First-principles data

A neutral Y antisite on the Tl site (Y_Tl) (site 1 of 2) in YTl2GaI6 (yttrium thallium gallium iodide) [R3] (simulation box of 30 atoms) was studied in DFT-PBEsol, where its net spin magnetic moment per cell equals 2 μ_B and its maximum site-projected spin moment equals 0.397 μ_B.

Within DFT-HSE06, ZrNbMn4 intermetallic [P-3m1] is found to have a magnetic moment of 1.6 μ_B/atom.

Within DFT-r2SCAN, Ag2SiSeTe2 [Cmc21] is found to have an orientationally averaged effective hole mass (harmonic average) of 0.593 m0.

Within DFT-r2SCAN, Al2In2N3P [Cmm2] is found to have a unit cell dimension a of 6.802 Å, a unit-cell parameter b of 7.086 Å, a cell length c of 4.965 Å, a crystal density of 4.949 g/cc, an average nearest-neighbour interatomic distance of 2.045 Å and an average distance d_avg from In to the 4 nearest atoms of 2.263 Å.

A 2D sheet of GaInSSe2 [R3m] (2-layer) was studied in HSE06+D3(BJ) (remark: doubtful: the run may have ended in a false, metastable or unconverged electronic or spin state), where its ionization potential equals 5.0 eV.

Within HSE06+D3, ScPS4 [P-1] is found to have a unit cell dimension a of 6.204 Å, a unit-cell parameter b of 6.467 Å, a cell length c of 6.819 Å, a crystal density of 2.513 g/cc, an average nearest-neighbour interatomic distance of 2.110 Å and an average spacing between neighboring layers of 6.806 Å.

A (10-10)-oriented surface of YAuO2 (yttrium gold oxide) [R-3m] (10.2 Å thick) was studied in HISS, where its workfunction equals 5.0 eV.

Within optPBE-vdW, a (001)-oriented surface of LaIn3Bi2 intermetallic [C2/c] (9.2 Å thick) (remark: doubtful: it includes the strain energy of another functional's geometry) is found to have a surface energy σ of 0.4 J/m².

Within DFT-PBEsol, Hf substituting for Nb in Nb2IrRh [P4/mmm] (1 in 16) is found to have a density of states within about 0.4 eV of the Fermi energy of 0.801 states/eV per atom.

Within r2SCAN+SOC, La4PtSeS2 [Imma] is found to have a density of states within about 0.4 eV of the Fermi energy of 0.648 states/eV per atom.

Within DFT-HSE06, AlGa5P5As [P1] is found to have a calculated widest gap in the density of states around E_F of 1.253 eV and a calculated energy of the lowest unoccupied state relative to the highest occupied state of 1.253 eV.

Within DFT-HSE06, a (010)-oriented surface of Ga5PAs3Sb [Imm2] (6.1 Å thick) (remark: doubtful: it includes the strain energy of another functional's geometry) is found to have a surface energy σ of 0.7 J/m².